compound  symmetry  measured  functional  formation energy per atom [eV/atom]
Ca4GdBi3  P-31m  -  DFT (r2SCAN)  -0.96
monoclinic Ni3O11P3  P21/c, No. 14  -  DFT (r2SCAN)  -1.89
hexagonal Ni3S3Sr  P63/m, No. 176  -  r²SCAN+rVV10  -0.91
inverse spinel Mg2O4Sn  Imma, No. 74  -  r²SCAN+rVV10  -2.57
Zn2Pd3O8  C2/m  -  r²SCAN+U  -0.92
tetragonal AgAu5Si  P4/mmm, No. 123  -  rev-vdW-DF2  -0.03
orthorhombic GeNi5  Cmmm, No. 65  -  DFT (r2SCAN)  -0.13
monoclinic Mg5S4Se  C2/m, No. 12  -  DFT (r2SCAN)  -1.63
tetragonal Be4Co  I4/m, No. 87  -  OFR2  -0.19
orthorhombic Gd2O5Zr  Cmcm, No. 63  -  DFT (r2SCAN)  -3.72
rhombohedral BiIn4Te3  R-3m, No. 166  -  r²SCAN+rVV10  -0.30
hexagonal Fe3GaTa2  P63/mmc, No. 194  -  DFT (r2SCAN)  -0.21
orthorhombic CdGaNO  Pmc21, No. 26  -  DFT (r2SCAN)  -0.82
rhombohedral Cu3FeNa4O8  R-3m, No. 166  -  r²SCANh  -1.29
monoclinic Li7O16W5  Cm, No. 8  -  DFT (r2SCAN)  -2.26
hexagonal BaSn3  P63/mmc, No. 194  formation enthalpy -189 kJ/mol (from Ba and grey Sn)  DFT (r2SCAN)  -0.49